## hydroxylated monoclinic HfO₂(1̄11) surface (2.3 terminal OH/nm², 2.3 bridging OH/nm²), surface O atom (bonded to Hf, and to Hf of the adsorbate; accepting an H bond from O; level with the adsorbate-free surface's top heavy atom) beside the adsorbed product of the step O-H* + HfCp(NMe2)3 → O-Hf(NMe2)3* + CpH, coverage 0.76 × 10¹⁴ cm⁻²
PBEsol ΔSCF on r2SCAN+rVV10 geometries results
remark: its lab check passed, but had no case like this; the product may have lower forms
BE(O 1s) relative to E_vac of the surface prior to adsorption (single-line experimental calibration): 535.13 eV
O 1s core-level shift with respect to the substrate line: -0.22 eV

## α-cristobalite SiO2(101) with 4.9 single silanols per nm², O atom (in C7H12HfNO2; bonded to H, O and Hf; donating an H bond to O) of the adsorbed product of the step O-Hf(C5H5)(NMe2)2* + H2O2 → O-Hf(C5H5)(NMe2)(OOH)* + HNMe2 (earlier: HfCp(NMe2)3 binds at O-H and loses NMe2 as HNMe2), coverage 0.61 per nm²
r2SCAN ΔSCF on r2SCAN+rVV10 geometries results
remark: its lab check passed, but had no case like this; the product may have lower forms; less sure, as electrons probably drifted into a level that the hole pulls down
BE(O 1s) relative to E_vac of the surface prior to adsorption (single-line experimental calibration): 538.87 eV
O 1s core-level shift with respect to the substrate line: 0.89 eV
final-state (screening) contribution to the O 1s binding energy shift from the substrate line: -0.59 eV

## bare a-InGaZnO₄, O atom (bonded to C and Si; O-C 1.41 Å, O-Si 1.69 Å) of intact adsorbed Si(OEt)4, coverage 0.86 × 10¹⁴ cm⁻²
HSE06 ΔSCF on r2SCAN+rVV10 geometries results
remark: its lab check passed, but had no case like this; one small patch, and a learned potential made the glass; at best metastable, as a reacted form is lower
BE(O 1s) relative to E_vac of the surface prior to adsorption (single-line experimental calibration): 537.10 eV
O 1s core-level shift with respect to the substrate line: 1.05 eV

## non-crystalline Al₂O₃ carrying 7.2 OH per nm² of surface, O atom (bonded to C, and to Al of the surface) of intact adsorbed EtCOOH, coverage 0.90 × 10¹⁴ cm⁻²
r2SCAN ΔSCF on r2SCAN+rVV10 geometries results
remark: one small patch, and a learned potential made the glass; the surface is metastable, as it has a lower form
BE(O 1s) relative to E_vac of the surface prior to adsorption (single-line experimental calibration): 538.13 eV
O 1s core-level shift with respect to the substrate line: 2.09 eV
initial-state component of the O 1s binding energy shift with respect to the substrate line: 1.47 eV
final-state (screening) contribution to the O 1s binding energy shift from the substrate line: 0.62 eV